First-principles data

At the r2SCAN+SOC level, CuAuSn (I4/mmm) shows a cell volume per atom of 18.0 Å³/atom.
According to DFT-r2SCAN, Ga₂Sn₂Bi (#127) has a cell volume per atom of 25.1 Å³/atom.
At the DFT-PBEsol level, MoPd₂Si₃ (#26) shows a cell volume per atom of 14.4 Å³/atom.
At the DFT-HSE06 level, NaO₂Cl (#15) shows a cell volume per atom of 15.6 Å³/atom.
According to DFT-PBEsol, Au₃Cu₂Zn₃ (#189) has a cell volume per atom of 15.0 Å³/atom.
At the DFT-r2SCAN level, Rb₂SrZn₂Se₄ (#12) shows a cell volume per atom of 29.8 Å³/atom.
According to DFT-PBEsol, GaAlN₂ (#8) has a cell volume per atom of 10.9 Å³/atom.
At the EAM (force field) level, Ti₆MoWFe₄ (#139) shows a cell volume per atom of 15.0 Å³/atom.
At the DFT-r2SCAN level, Mg₅In₆Ga (#71) shows a cell volume per atom of 22.6 Å³/atom.
According to PET-OMat-S (machine-learned potential), Ba₄ZnAg₂Al (#25) has a cell volume per atom of 37.2 Å³/atom.
At the DFT-r2SCAN level, Ti₃Ru₂Rh (#123) shows a cell volume per atom of 14.6 Å³/atom.
At the EAM (force field) level, Ta₂NiAl₃ (#166) (remark: doubtful: it relaxed to a cell whose proportions differ from the given one's by over 8%) shows a cell volume per atom of 16.0 Å³/atom.
According to optB88-vdW, AgCdHgBSe₄ (#82) has a cell volume per atom of 24.9 Å³/atom.
At the PET-MAD-S 1.6 (machine-learned potential) level, Ca2SF2 (P-3m1) shows a cell volume per atom of 17.3 Å³/atom.
According to r2SCAN+D3(BJ), Ba5Pb3O8 (I4mm) has a cell volume per atom of 19.4 Å³/atom.
According to PET-MAD-S 1.6 (machine-learned potential), Ag3Cu2Al3 (R3m) has a cell volume per atom of 15.4 Å³/atom.
According to DFT-r2SCAN, LaAuS2 (R-3m) has a cell volume per atom of 31.1 Å³/atom.
According to DFT-r2SCAN, PbClI (P4/nmm) has a cell volume per atom of 31.2 Å³/atom.
At the PET-OMAD-S (machine-learned potential) level, La₂AlGa (#63) shows a cell volume per atom of 24.7 Å³/atom.
At the PET-OMAD-S+D3(BJ) (machine-learned potential) level, In₆Al₂Sb₃P₃As₂ (#8) shows a cell volume per atom of 27.0 Å³/atom.
At the DFT-HSE06 level, TiRuIr₂O₈ (#44) shows a cell volume per atom of 10.4 Å³/atom.
At the MS1 level, B2 PtAl shows a cell volume per atom of 14.2 Å³/atom.
At the DFT-PBEsol level, ZrPdGe (#62) shows a cell volume per atom of 16.7 Å³/atom.
According to PET-OMat-S (machine-learned potential), CaMgAgGaSe₄ (#82) has a cell volume per atom of 28.4 Å³/atom.